Q: What does hybrid DFT (HSE06) give for a defect pair of a Ba substitutional on Hf and a Zr substitutional on Hf in monoclinic hafnium oxide in P21/c (charge -1, spin 1/2, about C1 symmetry, nucleus: O with 2 Hf at 2.00 to 2.07 Å, 1 O at 2.04 Å and 1 Ba at 2.45 Å, 2.04 Å from the atom with the most spin) (remark: this charge is never the stable one)?
A: The ¹⁷O HFC principal value A_ii (lowest in magnitude) is 7.35 MHz, the ¹⁷O A-tensor eigenvalue of intermediate magnitude is 9.09 MHz, the principal component of A(¹⁷O) with the largest absolute value is -214 MHz and the core contribution to the ¹⁷O Fermi contact term is 63.4 MHz.

Task: estimate the PBEsol on HSE06 geometries result for a defect pair of a B substitutional on Si and a vacancy on the O sublattice in hafnon (hafnium silicate) (charge 0, spin 1/2, about Cs symmetry, nucleus: Si with 4 O at 1.62 to 1.64 Å, 2.95 Å from the atom with the most spin).
Answer: net spin within the atom's Voronoi cell 0.008 electrons

Q: What does hybrid DFT (HSE06) give for a defect pair of a Nb substitutional on Sn and a Zn substitutional on Sn in rutile tin dioxide (charge 0, spin 1/2, about Cs symmetry, nucleus: Sn with 6 O at 2.04 to 2.09 Å, 4.82 Å from the atom with the most spin, mean of 2 alike)?
A: The net spin within the atom's Voronoi cell is 0.000 electrons.

Task: estimate the DD-RSH-CAM result for a Mo interstitial in ordered GeSe0.25S0.75 in P-1 (ordered phase of the alloy) (remark: a lower state may be missing; less sure for a partly filled d or f shell; a charge may not be stable; this method missed its lab check).
Answer: trap level E_t − E_v (+4/+3) 0.07 eV, trap depth E_c − E_t (+4/+3) 1.50 eV, trap level E_t − E_v (-2/-4) 1.49 eV and trap depth E_c − E_t (-2/-4) 0.08 eV

Task: estimate the HSE06 (relaxed in HSE06) result for interstitial H in amorphous Sn-Zn oxide (Sn:Zn = 1:1) (155-atom sample no. 5) (remark: a learned potential made the glass; not checked against measurements; the RPA puts such levels lower in energy).
Answer: conduction band minimum minus the (+1/-1) transition level from the lowest formation energy over sites in each charge state (only the hydride included for -1) -0.91 eV and E_C − ε(+1/-1) with each charge state at its lowest-energy site -0.62 eV

Q: What does rev-vdW-DF2 give for a 5-layer stack of WS2 in AbA BcB CbC AcA CbC stacking (sites lettered from the bottom, anions in capitals) (remark: not checked against measurements; this method probably binds layers somewhat too strongly)?
A: The binding energy per pair of adjacent layers is 22.63 meV/Å^2.

Q: What does rev-vdW-DF2//r2SCAN+rVV10 give for the reaction O-H* + SiHMe(OEt)2 → O-SiHMe(OEt)* + EtOH (first ligand exchange) on hydroxylated α-phase Al2O3(0001) at 15.3 bridging OH per nm² (simulation cell of area 1.37 nm²) (remark: not checked against measurements)?
A: The binding energy of the reactant to the surface (negative if bound) is -0.85 eV, the reaction energy from separated reactants to separated products is -0.18 eV, the reaction energy at the best site found, after byproduct desorption and relative to the separated reactants is -0.42 eV, the reaction energy ΔE from non-interacting reactants to adsorbed products, desorption not included is -0.94 eV and the volatile by-product desorption energy is 0.76 eV.

Task: estimate the DFT (PBEsol) result for the band of the bend of OH bonded to Mo (one mode per cell) at the reacting site before the step O-MoCl3(OH)* + H2O → O-MoCl2(OH)2* + HCl (earlier: MoCl5 binds at O-H and loses Cl as HCl, then H2O replaces the grafted group's Cl with OH, releasing HCl) on OH-terminated α-cristobalite SiO2(101) with 4.9 single Si-OH groups per nm² (simulation cell of 1.6 nm²) (remark: not checked against measurements).
Answer: IR intensity per cell from the dynamic dipole normal to the surface 2.0 km/mol

Q: What does r2SCAN on r2SCAN+rVV10 geometries give for a C atom (bonded to 3 H and Al, and to W of the surface; one of 3 alike) of intact adsorbed AlMe3 on W(110) (clean surface) (adsorbate coverage of 0.88 per nm²) (remark: at best metastable, as a reacted form is lower)?
A: The net Bader charge of the carbon atom in the ground state is -0.76 e, the Bader charge on C in the core-hole state, including the charge of the hole is -1.41 e and the Bader electron gain ΔN of the adsorbate in response to core ionization (overestimates the transferred charge) is 0.53.

Q: What does ωB97M-V//ωB97X-D3(BJ) give for the protolytic elimination of HCl from NiCl2 + HBr to form NiBrCl in the gas phase (remark: this method missed its lab check on transition metals' reaction enthalpies)?
A: The enthalpy of reaction at 298 K is -12.6 kJ mol⁻¹, the Gibbs free energy of reaction at 100 °C and 1 bar is -14.1 kJ mol⁻¹, the Gibbs free energy of reaction at 200 °C and 1 bar is -14.5 kJ mol⁻¹, the Gibbs free energy of reaction at 300 °C and 1 bar is -14.8 kJ mol⁻¹ and the Gibbs free energy of reaction at 400 °C and 1 bar is -15.1 kJ mol⁻¹.

Task: estimate the RPBE//r2SCAN+rVV10 result for the etch step *Al + *OH + HCl(g) → *Al-Cl + H2O(g) (HCl turning OH into H2O) on AlN(0001) with 0.75 ML OH and 0.25 ML H2O on the top-layer Al sites (in-plane cell area of 1.00 nm²) (remark: not checked against measurements; other bonds change too; the polar slab has an unscreened field; the surface is metastable, as it has a lower form).
Answer: reaction energy from separated reactants to separated products -0.13 eV and adsorbed product complex energy with respect to the isolated reactants 0.52 eV

Task: estimate the r2SCAN+rVV10 result for one lead atom on an unsupported 1T-PtSe2 monolayer with two selenium vacancies, one on each side, at the closest possible distance (transition state for permeation through the layer).
Answer: atom-to-midplane distance of the sheet 1.16 angstrom, Pb Bader charge 0.77 e, Hirshfeld spin moment of Pb 0.02 μ_B, net magnetic moment (spin) 0.0 μ_B, shortest Pb-Pt distance 2.60 angstrom and sheet deformation energy 2.28 eV